Calculated properties

DFT (r2SCAN) run on V3Ga [Fm-3m] finished: theoretical density = 6.62 g/cm³, energy above the lowest-energy combination of other phases = -66 meV atom⁻¹, cohesive energy of the solid = 4.49 eV/atom [observed: V3Ga (A15 (Cr3Si type), Pm-3n): density = 6.6 g/cm³]
DFT (r2SCAN) run on lutetium zinc aluminum germanide (LuZnAlGe₂) [P3̄m1] finished: theoretical density = 6.94 g/cm³, cohesive energy of the solid = 3.85 eV/atom, DOS at the Fermi level = 0.14 per eV per atom
DFT (r2SCAN) run on BaBe₂(PO₄)₂ [P3̄] finished: theoretical density = 3.48 g/cm³, energy above the lowest-energy combination of other phases = -67 meV atom⁻¹, cohesive energy of the solid = 5.94 eV/atom [observed: BaBe2(PO4)2 (minjiangite, P6/mmm): density = 3.507 g/cm³ (single crystal, X-ray density)]
DFT (r2SCAN) run on molybdenum phosphide (MoP₄) [C2/c] finished: theoretical density = 4.48 g/cm³, cohesive energy of the solid = 4.23 eV/atom, DOS at the Fermi level = 0.06 per eV per atom
DFT (r2SCAN) run on Mg₂Ni₃Al intermetallic [R3̄m] finished: theoretical density = 5.14 g/cm³, cohesive energy of the solid = 3.83 eV/atom, DOS at the Fermi level = 0.35 per eV per atom
PBE+U run on chromium oxide (Cr₃O₅) [C2/c] finished: theoretical density = 4.79 g/cm³, DOS at the Fermi level = 0.13 per eV per atom
r2SCAN+rVV10 run on rubidium lithium iridium iodide (Rb₂LiIrI₆) [P3̄m1] finished: theoretical density = 5.07 g/cm³, energy above the lowest-energy combination of other phases = 39 meV atom⁻¹, cohesive energy of the solid = 2.97 eV/atom
DFT (r2SCAN) run on rocksalt LaN finished: theoretical density = 6.80 g/cm³, cohesive energy of the solid = 5.88 eV/atom [observed: density = 6.9 g/cm³ (X-ray density), cohesive energy = 1205 kJ/mol, or 6.244 eV per atom (heats of formation)]
DFT (PBE) run on Na₂Mo₅O₄N₅ [P4/mmm] finished: theoretical density = 5.66 g/cm³, energy above the lowest-energy combination of other phases = 185 meV atom⁻¹, cohesive energy of the solid = 5.46 eV/atom, DOS at the Fermi level = 0.39 per eV per atom
r2SCAN+rVV10 run on cesium manganese selenide (Cs₂Mn₃Se₄) [Ibam] finished: theoretical density = 4.77 g/cm³, energy above the lowest-energy combination of other phases = -88 meV atom⁻¹, cohesive energy of the solid = 3.76 eV/atom
r2SCAN+U run on Mn2TiMoO6 [P1] finished: theoretical density = 5.14 g/cm³, energy above the lowest-energy combination of other phases = 25 meV atom⁻¹
r2SCAN+rVV10 run on silver gold sulfide (Ag₃Au₅S₄) [P1] finished: theoretical density = 9.77 g/cm³, cohesive energy of the solid = 3.49 eV/atom
DFT (PBE) run on cesium barium vanadium sulfide (CsBaVS₄) [P2₁/m] finished: theoretical density = 3.26 g/cm³, energy above the lowest-energy combination of other phases = -57 meV atom⁻¹, cohesive energy of the solid = 4.33 eV/atom
r2SCAN+rVV10 run on MnPdSn intermetallic [F4̄3m] finished: theoretical density = 7.91 g/cm³, energy above the lowest-energy combination of other phases = 33 meV atom⁻¹, cohesive energy of the solid = 4.15 eV/atom, DOS at the Fermi level = 0.56 per eV per atom
r2SCAN+rVV10 run on Mg3PN [Pm-3m] finished: theoretical density = 2.76 g/cm³, energy above the lowest-energy combination of other phases = 14 meV atom⁻¹, cohesive energy of the solid = 3.67 eV/atom
DFT (r2SCAN) run on cesium nickel antimonide (Cs₂NiSb₂) [Imma] finished: theoretical density = 2.85 g/cm³, energy above the lowest-energy combination of other phases = 124 meV atom⁻¹, cohesive energy of the solid = 2.59 eV/atom
DFT (r2SCAN) run on LiV₃O₆(TeO₃)₂ [P1̄] finished: theoretical density = 4.39 g/cm³, energy above the lowest-energy combination of other phases = -3 meV atom⁻¹, cohesive energy of the solid = 5.04 eV/atom
DFT (PBE) run on ilmenite-type CaSnO₃ finished: theoretical density = 4.97 g/cm³, energy above the lowest-energy combination of other phases = -8 meV atom⁻¹, cohesive energy of the solid = 5.13 eV/atom [observed: CaSnO3 (perovskite type, Pnma): density = 5.572 g/cm³ (X-ray cell volume)]
DFT (r2SCAN) run on strontium indium chromium oxide (SrInCrO₄) [Pnma] finished: theoretical density = 6.23 g/cm³, energy above the lowest-energy combination of other phases = 56 meV atom⁻¹, cohesive energy of the solid = 5.13 eV/atom
DFT (r2SCAN) run on lithium molybdenum sulfide (LiMo₄S₈) [R3m] finished: theoretical density = 4.52 g/cm³, energy above the lowest-energy combination of other phases = 60 meV atom⁻¹, cohesive energy of the solid = 4.64 eV/atom, DOS at the Fermi level = 0.40 per eV per atom
r2SCAN+rVV10 run on silver palladium chloride (Ag₂PdCl₆) [P3̄1m] finished: theoretical density = 4.58 g/cm³, energy above the lowest-energy combination of other phases = 6 meV atom⁻¹, cohesive energy of the solid = 2.74 eV/atom
DFT (r2SCAN) run on potassium lithium telluride (KLiTe) [F4̄3m] finished: theoretical density = 3.27 g/cm³, energy above the lowest-energy combination of other phases = 187 meV atom⁻¹, cohesive energy of the solid = 2.65 eV/atom
r2SCAN+rVV10 run on AgWF7 [R3] finished: theoretical density = 6.38 g/cm³, energy above the lowest-energy combination of other phases = -10 meV atom⁻¹, cohesive energy of the solid = 4.50 eV/atom
DFT (PBE) run on potassium titanium manganese hydride (KTiMnH₇) [C2/m] finished: theoretical density = 2.71 g/cm³, cohesive energy of the solid = 2.77 eV/atom
r2SCAN+rVV10 run on LuAgBr4 [P2/c] finished: theoretical density = 5.69 g/cm³, energy above the lowest-energy combination of other phases = 30 meV atom⁻¹, cohesive energy of the solid = 3.77 eV/atom
DFT (r2SCAN) run on thallium thorium chloride (Tl₂ThCl₆) [Fm3̄m] finished: theoretical density = 4.99 g/cm³, energy above the lowest-energy combination of other phases = 19 meV atom⁻¹, cohesive energy of the solid = 3.89 eV/atom
DFT (r2SCAN) run on beta-NiS finished: theoretical density = 5.43 g/cm³, energy above the lowest-energy combination of other phases = 32 meV atom⁻¹, cohesive energy of the solid = 4.26 eV/atom, DOS at the Fermi level = 0.38 per eV per atom [observed: density = 5.5 g/cm³ (millerite, given as specific gravity), cohesive energy = 4.12 eV per atom (millerite)]
r2SCAN+U run on KFeO2 [Ima2] finished: theoretical density = 3.29 g/cm³, energy above the lowest-energy combination of other phases = 19 meV atom⁻¹
DFT (r2SCAN) run on SrMg(CO₃)₂ [R3̄] finished: theoretical density = 3.36 g/cm³, energy above the lowest-energy combination of other phases = 10 meV atom⁻¹, cohesive energy of the solid = 5.91 eV/atom
DFT (r2SCAN) run on ZrMnFe intermetallic [P3̄m1] finished: theoretical density = 7.21 g/cm³, energy above the lowest-energy combination of other phases = 23 meV atom⁻¹, cohesive energy of the solid = 4.69 eV/atom, DOS at the Fermi level = 0.48 per eV per atom
DFT (r2SCAN) run on LaAg intermetallic [Pnma] finished: theoretical density = 7.15 g/cm³, cohesive energy of the solid = 3.67 eV/atom, DOS at the Fermi level = 0.62 per eV per atom
r2SCAN+U run on MnGeF₆ [R3̄] finished: theoretical density = 3.94 g/cm³, energy above the lowest-energy combination of other phases = -121 meV atom⁻¹